When trigonal SnZnSrF₆ in P312 is calculated with r2SCAN meta-GGA, the electron mass m* in the basal (ab) plane is 0.78 mₑ and the c-axis electron effective mass is 0.60 mₑ.
When C7H11NO7 in P21 is calculated with r²SCAN+rVV10, the average atomic basin volume of carbon from Bader analysis is 7.1 Å3, the average atomic basin volume of hydrogen from Bader analysis is 3.8 Å3, the average atomic basin volume of oxygen from Bader analysis is 16.0 Å3 and the average atomic basin volume of nitrogen from Bader analysis is 12.2 Å3.
We ran r2SCAN meta-GGA on rhombohedral ZnSrLi₂F₆ in R3 and found that its electron mass m* in the basal (ab) plane is 0.63 mₑ and its c-axis electron effective mass is 0.60 mₑ.
We ran r²SCAN+rVV10 on Mn2IrS6 in P-1 and found that its bulk modulus is 42 GPa.
When trigonal HfZnTeO₆ in P-31c is calculated with r2SCAN meta-GGA, the r²SCAN energy gap without spin-orbit interaction is 2.96 eV.
We ran r2SCAN meta-GGA on hexagonal Ag₄Mg₆Y in P-6m2 and found that its average atomic basin volume of yttrium from Bader analysis is 20.6 Å3, its average atomic basin volume of magnesium from Bader analysis is 7.8 Å3 and its average atomic basin volume of silver from Bader analysis is 40.5 Å3.
We ran r2SCAN meta-GGA on tetragonal InCo₂Nb₂Sb in I-42d and found that its ratio of bulk to shear moduli (K/G) is 2.02, its P-wave velocity V_P is 5.67 km/s, its S-wave velocity V_S is 3.10 km/s, its average elastic wave velocity v_m is 3.46 km/s, its T_Debye is 397 K and its amorphous limit of the lattice thermal conductivity is 0.99 W m⁻¹ K⁻¹.
When BaAg5Al2 in Immm is calculated with r2SCAN meta-GGA, the absolute value of the nuclear quadrupole coupling constant of aluminum is 7.05 MHz and the frequency of the uppermost Al NQR line is 1.95 MHz.
When Na2BiInBr6 in R3 is calculated with r²SCAN + spin-orbit coupling, the r2SCAN band gap with spin-orbit coupling is 1.53 eV.
When orthorhombic CdSrGe in Pnma is calculated with r2SCAN meta-GGA, the reflectance at a wavelength of 450 nm is 59 %, the reflectance at a wavelength of 550 nm is 56 %, the reflectance at a wavelength of 633 nm is 51 % and the reflectance at a wavelength of 650 nm is 52 %.
We ran r²SCAN+rVV10 shifted to the HSE06 gap on triclinic C₆H₇NO₆S₂ in P-1 and found that its static index of refraction (electronic only) is 1.75, its high-frequency dielectric constant is 3.05, its real refractive index (589 nm) is 1.78, its Δn(λ → ∞) is 0.163, its birefringence at a wavelength of 589 nm is 0.192 and its V_d is 29.
When tetragonal Rh₅MgSc₂B₂ in P4/mbm is calculated with r2SCAN meta-GGA, the elastic shear modulus is 88.4 GPa, the elastic modulus is 228 GPa, the Poisson's ratio ν is 0.29, the density is 8.06 g/cm3, the bulk modulus is 181 GPa and the universal anisotropy index (5G_V/G_R + K_V/K_R − 6) is 0.04.
When C18H16Cl2N4Pd in P-1 is calculated with r²SCAN+rVV10, the nitrogen 2p occupation number per atom is 3.4, the centre of gravity of the occupied N 2p states with respect to the top of the valence band is -5.83 eV, the hydrogen 1s occupation number per atom is 0.7, the centre of gravity of the occupied H 1s states with respect to the top of the valence band is -6.30 eV, the palladium 4d occupation number per atom is 8.7 and the centre of gravity of the occupied Pd 4d states with respect to the top of the valence band is -1.58 eV.
When tetragonal ordered Hf₀.₅Zr₀.₅PdCuAl in P-4m2 is calculated with r2SCAN meta-GGA, the average partial charge on hafnium by Bader partitioning is 1.64 e, the average partial charge on zirconium by Bader partitioning is 1.59 e, the average partial charge on palladium by Bader partitioning is -1.83 e, the average partial charge on copper by Bader partitioning is -0.84 e and the average partial charge on aluminum by Bader partitioning is 1.05 e.
We ran r²SCAN shifted to the HSE06 gap on Li3Tm3ZrSe8 in R-3m and found that its index of refraction at 589 nm for light polarized perpendicular to the c-axis is 3.01 and its refractive index along the c axis at 589 nm is 2.66.
We ran r²SCAN+U on orthorhombic TiCr₂O₅ in Cmcm and found that its bulk modulus is 191 GPa.
When the 121Sb Mössbauer spectrum of monoclinic Tl₅Sb₂Br₁₂ in C2/m is calculated with r²SCAN+rVV10, the Sb isomer shift δ (vs. InSb) is -9.70 mm/s, the Sb quadrupole coupling constant is 4.84 mm/s, the V_zz at the Sb nucleus is -11.0 ×10²¹ V/m² and the EFG asymmetry parameter η at the Sb site is 0.21.
When cubic InCo₆Zr₁₂ in Im-3 is calculated with r2SCAN meta-GGA, the absolute value of the nuclear quadrupole coupling constant of cobalt is 67.3 MHz, the frequency of the uppermost Co NQR line is 13.1 MHz and the V_zz at the In nucleus is 0.00 ×10²¹ V/m².
When orthorhombic CaLiNa₂Cl₅ in Cmc2₁ is calculated with r²SCAN+rVV10, the electron effective mass is 0.46 mₑ.
We ran r²SCAN+rVV10 on triclinic C₁₆H₉F₄IN₄O in P-1 and found that its nitrogen 2p occupation number per atom is 3.4, its centre of gravity of the occupied N 2p states with respect to the top of the valence band is -4.59 eV, its iodine 5p occupation number per atom is 4.8, its centre of gravity of the occupied I 5p states with respect to the top of the valence band is -1.74 eV, its fluorine 2p occupation number per atom is 5.2 and its centre of gravity of the occupied F 2p states with respect to the top of the valence band is -6.52 eV.
We ran r²SCAN+U on monoclinic VCa₄F₁₀ in C2/m and found that its mean atomic spin moment of vanadium including its induced spin density is 3 Bohr magnetons.
When corundum (Al₂O₃) is calculated with r²SCAN shifted to the HSE06 gap, the photon energy at which the direct absorption coefficient reaches 1 μm⁻¹ is 8.14 eV, the computed offset of the absorption onset above the band gap is 0.03 eV, the photon energy at which the direct absorption coefficient reaches 10 μm⁻¹ is 8.69 eV, the absorption coefficient at 589 nm from direct transitions is 0.00 per μm and the maximum theoretical PV efficiency for a 0.5-micrometer-thick absorber (direct absorption only) is 0.0 %.
We ran r2SCAN meta-GGA on orthorhombic Cu₄Yb₃Ge₄ in Immm and found that its partial DOS of Yb 5d states at E_F per eV and Yb atom is 0.37, its partial DOS of Yb 4f states at E_F per eV and Yb atom is 3.49, its partial DOS of Cu 3d states at E_F per eV and Cu atom is 0.15, its partial DOS of Ge 4s states at E_F per eV and Ge atom is 0.016 and its partial DOS of Ge 4p states at E_F per eV and Ge atom is 0.40.
We ran r²SCAN+rVV10 on C11H7ClO3 in P-1 and found that its carbon 2p occupation number per atom is 2.6, its centre of gravity of the occupied C 2p states with respect to the top of the valence band is -5.30 eV, its hydrogen 1s occupation number per atom is 0.7, its centre of gravity of the occupied H 1s states with respect to the top of the valence band is -5.74 eV, its oxygen 2p occupation number per atom is 4.3 and its centre of gravity of the occupied O 2p states with respect to the top of the valence band is -3.97 eV.